Simulation summary

| Formula | Space group | System | Functional | Remark | Result |
|---|---|---|---|---|---|
| Sr2PdZn | R3m | - | HSE06 | - | atomic volume 34.1 Å^3/atom |
| NaLiAg2HfS4 | P-42m | - | r²SCAN | - | ⟨ε_∞⟩ 4.096; long-wavelength refractive index n_∞ averaged over polarisation directions 2.024; optical birefringence (extraordinary minus ordinary) -0.177 |
| MgAs2 | I4_122 | +1.8% shear strain between [110] and [001] | r²SCAN | without LO-TO splitting | maximum zone-center phonon frequency (no LO-TO splitting) 290 1/cm |
| Co5Al4Ge | P4/mmm | +1% uniaxial strain along [001] | MACE-MPA-0 (machine-learned potential) | without LO-TO splitting | maximum zone-center phonon frequency (no LO-TO splitting) 366 1/cm |